First-principles data

gaseous ScCl2(SMe), name: dichloro(methanethiolato)scandium by binary-encounter-Bethe (BEB) theory on G0W0 levels//ωB97X-D3(BJ) (remark: not checked against measurements) => electron-impact ionization rate coefficient (Maxwellian electrons, kT = 2 eV) 5e-16 m³/s, electron-impact ionization rate coefficient (Maxwellian electrons, kT = 3 eV) 4.2e-15 m³/s, electron-impact ionization rate coefficient (Maxwellian electrons, kT = 5 eV) 2.7e-14 m³/s, electron-impact ionization rate coefficient (Maxwellian electrons, kT = 10 eV) 1.3e-13 m³/s
TiSi in Pnma, self-supporting film (orientation (100), thickness 2.93 nm), 36 atomic planes, Ti termination top and bottom, bulk-truncated d12(Ti–Si) = 0.86 Å, 300 K, I ∥ [010] by r²SCAN (remark: not checked against measurements) => ballistic conductance per width (Fermi level shifted by -0.2 eV) 12.2 G₀/nm, ballistic conductance per width (Fermi level shifted by -0.1 eV) 9.45 G₀/nm, ballistic conductance per width (Fermi level shifted by +0.1 eV) 8.25 G₀/nm, ballistic conductance per width (Fermi level shifted by +0.2 eV) 9.42 G₀/nm